Crystal	Symmetry	Theory	Remark	Result
Ge1 O4 Ti1	P-3m1	GGA-PBEsol	-	mean atomic volume 22.6 A^3/atom
Ca1 O6 Sn2 Sr1	Fm-3m	GGA-PBE	doubtful	hole conductivity effective mass (directional harmonic mean) 1.037 m0
Ge1 Ni3 Pd3 Si2	P-6	SevenNet-l3i5 (machine-learned potential)	-	K0 178 GPa
TiTaNbN3	Imm2	PET-MAD-S 1.6 (machine-learned potential)	-	lowest optical phonon frequency at Γ (imaginary shown as negative) -30.91 cm^-1